DFT results

Within PET-MAD-S 1.6+D3(BJ) (machine-learned potential), Sb4Se3S3 (#31) (-0.8% biaxial strain in the (010) plane) is found to have a volume of 26.1 Å³/atom.